Calculated properties

Calculations on an inhibitor layer of benzotriazole (bound by benzotriazole + NH2* → C6H4N3* + NH3) on amorphous Si3N4 with 4.3 NH2 and 4.3 NH per nm² (1.16 nm² cell) with rev-vdW-DF2//r2SCAN+rVV10 (remark: r2SCAN+rVV10 missed its lab check on layers' densities and losses; one patch of a glass that a learned potential made; the slab has a lower form) yield an areal density at saturation (limit: no sites left, or further molecules bound more than 0.6 eV less strongly than the first) of 3.4 molecules per nm².

With B2GP-PLYP-D3(BJ)//ωB97X-D3(BJ), we obtain for the gas-phase dissociative ionization e⁻ + WF5(OiPr) → WF5 + OiPr⁺ (rearranged) + 2 e⁻ (remark: not checked against measurements) a thermochemical threshold at 0 K of 9.85 eV.

Calculations on the etch step *OH + *OH → *O + H2O(g) (H2O forming from OH and a neighbouring OH; once the site has reacted with 2 HBr) on bare α-Al2O3(0001) (1.37 nm² cell) with RPBE//r2SCAN+rVV10 (remark: not checked against measurements; the initial surface may have a lower form) yield a ΔE‡ of 1.13 eV and an overall activation energy (maximum energy rise from any state to any later state, desorption included) of 1.60 eV.

Calculations on the reaction Si-N + NH3 → Si-NH2 + H-N of one molecule with one Si-N bond in a-SiOCN (11 at.% H, Si₄₀O₄₀N₁₈C₁₀H₁₄ supercell) (at one 1.77 Å bond picked as typical, with the attacked Si bonded to 1 O and 3 N, and the leaving N to 3 Si at angles of 119° and 122° to the bond, with the molecule beside it, before it reacts) with r2SCAN+rVV10 (remark: the glass is a bond-switching model) yield a partial charge of the attacked silicon from Bader analysis of 3.11 e, a QTAIM charge of the leaving N atom of -2.30 e, a Bader charge of the nitrogen from the molecule of -1.24 e and a Bader charge of the transferred hydrogen of 0.40 e.

Calculations on gaseous CrCl⁻ (septet, anion of: chromium monochloride) with ωB97X-D3(BJ) (remark: a ground state's spin is unsure) yield a ZPVE of 0.015 eV and a harmonic vibrational frequency of 241 cm-1.

Calculations on the oxidation of the Si–H bond in SiH₂F-H by HO₂⁻ in water (3 further explicit waters, etchant at 1 mol/L, multistep oxidation) with DLPNO-CCSD(T)/CBS//B3LYP-D4 plus ωB97M-V/SMD solvation (remark: this method missed its lab check; in ωB97M-V/SMD it lies below a neighboring minimum, so is no barrier from that side) yield an activation free energy from the separated reactants to the first transition state (Si–O bond formation) at 25 °C of 20.9 kJ/mol.

With HISS, we obtain for substitutional N on the O site in monoclinic hafnium oxide in P2₁/c (on the O site with 3 Hf neighbours at a mean 2.08 Å, net spin 1 μB at charge +4 and 0 μB at charge +3, in a metastable form at charge +3) (remark: it has rearranged away from the named sites; one charge is never the lowest (negative U); this method missed its lab check) a trap level Et − Ev (4+/3+) of 2.24 eV and a trap depth Ec − Et (4+/3+) of 4.34 eV.

With TASK, we obtain for phosphorus substituting for a threefold-coordinated silicon atom bonded to three nitrogen atoms close to the interface of SiO₂ on Si₃N₄ (2.0 Å into the amorphous Si3N4 from interface 1) (remark: one site in one model; one charge is only metastable; the glass itself may hold the carrier; the same calculation in HSE06 missed its lab check) an ε(+1/0) − E_VBM, a-Si₃N₄ of -0.25 eV.

Calculations on a Cl atom (bonded to 2 Ru and Al of the surface) of reacted SiMe3Cl (split into C2H6Si (on Ru), CH3 (on Ru) and Cl (on Al and Ru)) on clean (110) surface of RuAl (coverage 1.00 per nm²) with r2SCAN+rVV10 (remark: other products may be lower) yield a shortest Cl(adsorbate)–Ru(surface) bond length of 2.46 angstrom, a longest Cl–Ru bond length to the surface of 2.49 angstrom, a Cl–Al bond length to the surface of 2.47 angstrom and a height h above the top non-H atom of the adsorbate-free slab of 2.0 angstrom.

With ωB97M-V/SMD//B3LYP-D4, we obtain for the aqueous cleavage of the Si-O bond of Si(OH)3-OAs(OH)2 (a cluster model of arsenic-doped oxide) by acid hydrolysis with H3O⁺ (3 further explicit waters, etchant at 1 mol/L, associative path) (remark: this method missed its lab check; the change with temperature is unreliable; probably too high, as the hydronium must stay beside the bond) a Gibbs free energy barrier at 80 °C (largest rise from the reactants or any preceding minimum) of 90.1 kJ/mol, a per-bond log10 TST rate (rate in s⁻¹) for 1 M etchant at T = 80 °C of -0.5, a Gibbs free energy barrier at 160 °C (largest rise from the reactants or any preceding minimum) of 107.5 kJ/mol and a per-bond log10 TST rate (rate in s⁻¹) for 1 M etchant at T = 160 °C of 0.0.

With HSE06 on r2SCAN+rVV10 geometries, we obtain for (Ta, N)-codoped Pbcn Hf₀.₅Zr₀.₅O₂ with 3.12% of the cations replaced by Ta and 1.56% of the anions by N (stress-free, one quasi-random Zr16Hf15TaO63N cell) (remark: not checked against measurements) a highest occupied level relative to that of the polar Pca2_1 phase, aligned at the anions of -0.02 eV and a CBM relative to the polar Pca21 phase's CBM, anion-aligned of 0.24 eV.

With transition-state theory on PBE0-D3(BJ), we obtain for the gas-phase reaction TaF4(OEt) → TaF4(OH) + C2H4 (remark: not checked against measurements) a log10 k∞ (s⁻¹) at 200 °C of -11.3, a log10 k∞ (s⁻¹) at 300 °C of -7.0 and a log10 k∞ (s⁻¹) at 400 °C of -3.9.

With scalar-relativistic r2SCAN, we obtain for the La + Lu system (two neutral atoms in free space) (lowest electronic state found, spin-unrestricted) a number of unpaired electrons (nα − nβ) at r = 1.1 Å of 2, a number of unpaired electrons (nα − nβ) at r = 1.2 Å of 2, a number of unpaired electrons (nα − nβ) at r = 1.3 Å of 4, a number of unpaired electrons (nα − nβ) at r = 1.4 Å of 4, a number of unpaired electrons (nα − nβ) at r = 1.5 Å of 4 and a number of unpaired electrons (nα − nβ) at r = 1.6 Å of 4.

With HSE06 on r2SCAN geometries, we obtain for an O atom (bonded to 3 In and 1 Zn; 3.09 Å from the defect) at an O vacancy (charge 0; the missing O was bonded to 3 In and 1 Zn; nearest metals Zn at 1.9 Å, In at 2.1 Å, In at 2.2 Å, In at 2.7 Å and Zn at 3.3 Å) in amorphous In-Zn oxide (In:Zn = 1:1) (remark: such values missed their lab check; a learned potential made the glass; the structure isn't a minimum in HSE06; it may ionize in a larger cell) a ¹⁷O quadrupole coupling C_Q (eQV_zz/h) of 3.86 MHz.

With rev-vdW-DF2, we obtain for SiH₃ adsorbed on the Co/Si-terminated CoSi₂(110) surface a shortest adsorbate-surface Si-Si bond length of 2.34 angstrom, a shortest adsorbate-to-substrate Si–Co bond distance of 2.35 angstrom, a shortest adsorbate-to-substrate H–Co bond distance of 1.61 angstrom and a longest intra-adsorbate Si-H bond length of 1.67 angstrom.

With harmonic transition-state theory on RPBE//rev-vdW-DF2, we obtain for the step from cyclo[C(CCH₃)CHCH(O)CHCH]* and O* (initial state) to cyclo[C(CCH₂)CHCH(O)CHCH]* and OH* (final state) on the Ru(10-11) facet a log10 of the forward rate constant in s⁻¹ at 200 °C, per site at unit coverages of -2.6, a log10 of the forward rate constant in s⁻¹ at 300 °C, per site at unit coverages of 0.1, a log10 of the forward rate constant in s⁻¹ at 400 °C, per site at unit coverages of 1.9 and a log10 of the reverse rate coefficient in s⁻¹ per surface site at 300 °C, for unit coverages of the reacting species of 4.2.